DFT results

| Formula | Space group | System | Method | Remark | Result |
|---|---|---|---|---|---|
| TiTaAl | - | (10-10)-cut slab, about 8 Å thick, with Ga for the outermost Al | PBEsol | - | DOS near E_F (about ±0.2 eV) 0.928 states/eV per atom |
| ScHfAu4 | C2/m | (010) surface, 5.3 Å film | PBEsol | - | DOS near E_F (about ±0.2 eV) 0.759 states/eV per atom |
| Ni3AuSn6(11-20) surface | R-3m, No. 166 | 4.3 Å film | v2-sregTM | doubtful | DOS near E_F (about ±0.2 eV) 0.531 states/eV per atom |
| Co3PtNi2(001) surface | I41/amd, No. 141 | 15.8 Å film | SOGGA | - | DOS near E_F (about ±0.2 eV) 1.235 states/eV per atom; DOS spin polarization near E_F -75.59 %; max. atomic spin moment m_s 1.929 μ_B |
| MnPt2Zn8(010) surface | Immm, No. 71 | 3.5 Å film | optB88-vdW | not the ground state | DOS near E_F (about ±0.2 eV) 0.504 states/eV per atom; max. atomic spin moment m_s 4.264 μ_B |
| IrCo4Ag3 | P3m1, No. 156 | - | r2SCAN | - | DOS near E_F (about ±0.2 eV) 0.676 states/eV per atom; DOS spin polarization near E_F -49.78 %; max. atomic spin moment m_s 2.067 μ_B |
| metallic rhodium | - | (0001)-cut slab, about 13 Å thick, with Pd for the outermost Rh | PBEsol | - | DOS near E_F (about ±0.2 eV) 1.741 states/eV per atom |
| AgAl | Fd-3m | (001) surface, 10.0 Å film | HISS | doubtful | DOS near E_F (about ±0.2 eV) 0.330 states/eV per atom |
| RhNi4Al5 | P4/mmm | (110) surface, 6.1 Å film | PBEsol | - | DOS near E_F (about ±0.2 eV) 0.500 states/eV per atom |
| Sr3Mg2Al4 | C2/m | (010) surface, 9.6 Å film | HISS | - | DOS near E_F (about ±0.2 eV) 0.412 states/eV per atom |
| Zr5Ru | P4/mmm, No. 123 | - | LDA | - | DOS near E_F (about ±0.2 eV) 1.067 states/eV per atom |
| YPt2Sn(10-10) surface | P63/mmc, No. 194 | 7.8 Å film | HSE06 | - | DOS near E_F (about ±0.2 eV) 0.548 states/eV per atom |
| Mg3Ir2PdIn3 | - | (10-10) film, about 13 Å thick (on the ordered crystal's own axes) | optB86b-vdW | - | DOS near E_F (about ±0.2 eV) 0.420 states/eV per atom |
| Y2AuSi2(100) surface | P4/mbm, No. 127 | 6.8 Å film | r2SCAN | doubtful | DOS near E_F (about ±0.2 eV) 0.487 states/eV per atom |
| Ti2VSi2Ge | Cmmm | (010) surface, 4.3 Å film | HSE06 | - | DOS near E_F (about ±0.2 eV) 0.317 states/eV per atom |
| AgCu2 | - | (11-20)-cut slab, about 8 Å thick ({211} on the underlying cubic axes), with Rh for the outermost Ag | PBEsol | doubtful | DOS near E_F (about ±0.2 eV) 0.393 states/eV per atom |
| Sr2PdNiAs4 | Amm2, No. 38 | - | HISS | - | DOS near E_F (about ±0.2 eV) 0.289 states/eV per atom |
| Zr2TiVC4 | R3m | - | LDA | - | DOS near E_F (about ±0.2 eV) 0.329 states/eV per atom |
| ScCuB | Cmcm, No. 63 | - | r2SCAN+D3(BJ)-ATM | - | DOS near E_F (about ±0.2 eV) 0.321 states/eV per atom |
| TaNb2Mo5(100) surface | I4/mmm, No. 139 | 6.7 Å film | PBEsol | - | DOS near E_F (about ±0.2 eV) 1.096 states/eV per atom |
| Ca2Pd2Au3 | C2/m, No. 12 | - | OFR2 | - | DOS near E_F (about ±0.2 eV) 0.340 states/eV per atom |
| NbIr | P4/mmm, No. 123 | - | r2SCAN+SOC | - | DOS near E_F (about ±0.2 eV) 0.779 states/eV per atom; Fermi velocity averaged over the Fermi surface 6.198 10⁵ m/s |
| Ti4GaSn | P-6m2, No. 187 | - | PBEsol | - | DOS near E_F (about ±0.2 eV) 1.027 states/eV per atom; G_Hill 66.20 GPa; VRH Young's modulus 169.3 GPa; single-crystal elastic constant C11 226.7 GPa; single-crystal elastic constant C12 110.2 GPa; single-crystal elastic constant C13 58.85 GPa |
| Zr2TiNb2N5 | I4mm | (110) surface, 4.4 Å film | PBEsol | - | DOS near E_F (about ±0.2 eV) 0.553 states/eV per atom |